With rev-vdW-DF2//r2SCAN+rVV10, we obtain for the reaction O-H* + SiMe3Cl + pyridine → O-SiMe3* + pyridine·HCl (first ligand exchange) on α-cristobalite SiO2(101) with 4.9 single silanols per nm² (1.63 nm² cell) (remark: r2SCAN+rVV10 missed its lab check on barriers) a barrier height referenced to the adsorbed state of 0.98 eV, an apparent activation energy (TS relative to the separated reactants) of -0.36 eV, a barrier for the back reaction of the adsorbed products of 1.17 eV and an overall barrier height, largest energy difference between any state and a later, higher one, counting desorption of 0.98 eV.

Calculations on the etch step (*GeH)(*Si)2SiH + HF(g) → (*Si)2SiHF + *GeH2 (HF breaking the Si-Ge dimer bond) on Si0.5Ge0.5(100)-(2×1), with one H on each dimer atom (at the Si that starts bonded to H at 1.49, Si at 2.35, Si at 2.36 and Ge at 2.46 Å, whose 2.46 Å bond breaks, 1.22 nm² cell) with HSE06-D3(BJ)//r2SCAN+rVV10 with a ωB97M-V cluster correction (remark: r2SCAN+rVV10 missed its lab check on barriers; one random arrangement of the alloy) yield an E_act (adsorbed reactants → TS) of 1.51 eV, an E(TS) − E(separated reactants) of 1.37 eV and a backward activation energy Ea,b of 2.56 eV.

With ωB97M-V//r2SCAN+rVV10, we obtain for the reaction N-H* + SiMe2(nBu)(NMe2) → N-SiMe2(nBu)* + HNMe2 (SiMe2(nBu)(NMe2) = butyl(dimethylamino)dimethylsilane) on a-Si3N4 with 4.3 NH2/nm² and 4.3 NH/nm² (slab cell with a surface area of 2.33 nm²) (remark: r2SCAN+rVV10 missed its lab check on barriers; its edge-sharing tetrahedra may be unusually reactive; one patch of a glass that a learned potential made; the slab has a lower form) a surface reaction barrier starting from the adsorbed state of 1.42 eV and an apparent barrier (transition state vs. separated reactants) of 0.45 eV.

With optB88-vdW//r2SCAN+rVV10, we obtain for the reaction HCOOH → O2CH* + H* (by O-H scission) on clean (0001) facet of Ru (slab cell with a surface area of 1.01 nm²) (remark: r2SCAN+rVV10 missed its lab check on barriers) a surface reaction barrier starting from the adsorbed state of 0.34 eV and an apparent barrier (transition state vs. separated reactants) of -0.50 eV.